First-principles data

Calculations on Ce-doped polar orthorhombic ZrO2 (Pca2₁) with Ce on 12.5% of cation sites ((111) film at 0% biaxial strain, one quasi-random Zr28Ce4O64 cell, uniform polarization reversal with the polar and spacer layers swapping roles) with HSE06 on r²SCAN+rVV10 geometries yield a calculated bandgap (at the transition state) of 4.0 eV.

With PBEsol, we obtain for (Ga, La) co-doped layered hexagonal AlN with 16.7% Ga and 16.7% La on the cation sites, layers held flat (stress-free, one quasi-random Al32Ga8La8N48 cell) (remark: the same calculation in HSE06 missed its lab check) a calculated bandgap (counting any defect levels) of 1.6 eV.

Calculations on P21/c Hf0.5Zr0.5O2 with 6.25% of the cations replaced by Ba, charge-balanced by O vacancies at 3.12% site concentration (clamped to the polar phase's (111) plane at 0% biaxial strain, in its own lowest orientation, one quasi-random Hf15Zr15Ba2O62 cell) with HSE06 on r²SCAN+rVV10 geometries (remark: not checked against measurements) yield a calculated bandgap (counting any defect levels) of 5.2 eV.

Calculations on monolayer CuInP2Se6 in the CuInP2S6 structure (at +4% biaxial strain, relaxed from a polar start, dipole pointing up) with LDA (remark: not checked against measurements) yield a calculated bandgap of 0.8 eV.

With r²SCAN+rVV10, we obtain for Sc/V co-substituted Hf0.5Zr0.5O2 (monoclinic, P21/c) with cation fractions of 9.38% and 9.38%, respectively (stress-free, one quasi-random Hf13Zr13Sc3V3O64 cell) (remark: not checked against measurements) a calculated bandgap (counting any defect levels) of 2.2 eV.

Calculations on polar orthorhombic (Pca21) Hf0.5Zr0.5O2 with Sn on 6.25% of the cation sites ((001) film at +2% biaxial strain, one quasi-random Hf15Zr15Sn2O64 cell, uniform polarization reversal with oxygen crossing the cation planes, through Pbcm) with HSE06 on r²SCAN+rVV10 geometries yield a calculated bandgap (at the transition state) of 5.0 eV.

Calculations on Ba5Hf4O13 (space group I4/mmm) with r²SCAN+rVV10 (remark: this method missed its lab check) yield a calculated bandgap of 4.2 eV.

With HSE06 on r²SCAN+rVV10 geometries, we obtain for orthorhombic antipolar HfO2 (space group No. 61, Pbca) containing lithium on 6.25% of its cation sites and charge-balancing oxygen vacancies on 4.69% of its O sites (stress-free, one quasi-random Hf30Li2O61 cell) (remark: not checked against measurements) a calculated bandgap (counting any defect levels) of 5.6 eV.

Calculations on Cd-substituted perovskite BaZrO3 (1 Cd on Ba sites per 8 formula units) (stress-free, space group Pm) with LDA (remark: not checked against measurements) yield a calculated bandgap of 3.3 eV.

Calculations on sphalerite-structure GaN:(Sr,Ge) with 4.17 at.% Sr and 4.17 at.% Ge relative to all cations (stress-free, one quasi-random Ga44Sr2Ge2N48 cell) with HSE06 on r²SCAN+rVV10 geometries (remark: this method missed its lab check) yield a calculated bandgap (counting any defect levels) of 2.2 eV.

Calculations on In-doped polar orthorhombic HfO2 (Pca2₁) with In on 6.25% of cation sites and charge-compensating vacancies on 1.56% of O sites (clamped to the polar phase's (001) plane at 0% biaxial strain, in its own lowest orientation, one quasi-random Hf30In2O63 cell) with LDA (remark: not checked against measurements) yield a calculated bandgap (counting any defect levels) of 3.5 eV.

Calculations on Sr/Nb co-doped tetragonal Hf0.5Zr0.5O2 (P42/nmc) with 6.25% Sr and 12.5% Nb on the cation sites (stress-free, one quasi-random Hf13Zr13Nb4Sr2O64 cell) with HSE06 on r²SCAN+rVV10 geometries (remark: not checked against measurements; the tetragonal cell is distorted, and is tetragonal only on average) yield a calculated bandgap (counting any defect levels) of 4.8 eV.

Calculations on Mg-doped polar orthorhombic Hf0.5Zr0.5O2 (Pca2₁) with Mg on 6.25% of cation sites and charge-compensating vacancies on 3.12% of O sites ((111) film at 0% biaxial strain, one quasi-random Hf15Zr15Mg2O62 cell) with HSE06 on r²SCAN+rVV10 geometries (remark: not checked against measurements) yield a calculated bandgap (counting any defect levels) of 5.4 eV.

With HSE06 on r²SCAN+rVV10 geometries, we obtain for Hf0.5Zr0.5O2:(Ge,Ce) in the polar Pca2₁ phase, on 3.12% and 3.12% of cation sites respectively (stress-free, one quasi-random Hf15Zr15GeCeO64 cell, lowest unconstrained path found for polarization reversal in 32 formula units) a calculated bandgap (at the transition state) of 4.1 eV.

Calculations on a bilayer of BiTeCl (Cl-Bi-Te from the bottom) on BiTeCl (Te-Bi-Cl from the bottom) in AbC AcB stacking (sites lettered from the bottom, anions in capitals) with HSE06 on r²SCAN+rVV10 geometries (remark: not checked against measurements) yield a calculated bandgap of 2.4 eV.

With HSE06 on r²SCAN+rVV10 geometries, we obtain for Sr-doped polar orthorhombic Hf0.5Zr0.5O2 (Pca2₁) with Sr on 3.12% of cation sites and charge-compensating vacancies on 1.56% of O sites ((001) film at 0% biaxial strain, one quasi-random Zr16Hf15SrO63 cell, lowest unconstrained path found for polarization reversal in 32 formula units) a calculated bandgap (at the transition state) of 5.2 eV.

With LDA, we obtain for antipolar orthorhombic (Pbca) HfO2 with Ti on 12.5% of the cation sites (clamped to the polar phase's (111) plane at 0% biaxial strain, in its own lowest orientation, one quasi-random Hf28Ti4O64 cell) (remark: not checked against measurements) a calculated bandgap (counting any defect levels) of 3.0 eV.

With PBEsol, we obtain for monoclinic (P21/c) Hf0.5Zr0.5O2 with Sc on 3.12% of cation sites and F on 1.56% of anion sites (stress-free, one quasi-random Zr16Hf15ScO63F cell) (remark: not checked against measurements) a calculated bandgap (counting any defect levels) of 3.7 eV.

Calculations on a (111) MgO/ZnO superlattice in the rock-salt structure (1 and 1 cation planes in turn, stress-free, space group R-3m) with DD-PBE0 on r²SCAN+rVV10 geometries (remark: not checked against measurements) yield a calculated bandgap of 5.3 eV.

Calculations on P21/c-Hf0.5Zr0.5O2 (clamped to the polar phase's (011) plane at 0% biaxial strain, in its own lowest orientation, one quasi-random Hf16Zr16O64 cell) with LDA (remark: not checked against measurements) yield a calculated bandgap of 4.0 eV.

Calculations on rutile-structured TiO2 with Ti-site co-substitution of 1 In and 1 Sb per 16-f.u. supercell (lowest arrangement found, stress-free, space group P1) with r²SCAN+rVV10 (remark: not checked against measurements; the rutile cell can't hold a distortion that may lower it) yield a calculated bandgap of 2.2 eV.

Calculations on wurtzite Zn0.67Mg0.33O with Sc on 4.17% of the cation sites and compensating vacancies on 2.08% of the cation sites (stress-free, one quasi-random Zn29Mg16Sc2O48 cell) with HSE06 on r²SCAN+rVV10 geometries (remark: this method missed its lab check) yield a calculated bandgap (counting any defect levels) of 3.1 eV.

Calculations on wurtzite GaN alloyed with Be and Zr at 25% and 25% of the cation sites, respectively (stress-free, one quasi-random Ga24Be12Zr12N48 cell, lowest unconstrained path found for polarization reversal in 48 formula units) with HSE06 on r²SCAN+rVV10 geometries yield a calculated bandgap (at the transition state) of 2.4 eV.

Calculations on P21/c HfO2 with 6.25% of the cations replaced by Lu, charge-balanced by O vacancies at 1.56% site concentration (clamped to the polar phase's (111) plane at 0% biaxial strain, in its own lowest orientation, one quasi-random Hf30Lu2O63 cell) with PBEsol (remark: not checked against measurements; the monoclinic phase is strongly distorted) yield a calculated bandgap (counting any defect levels) of 3.7 eV.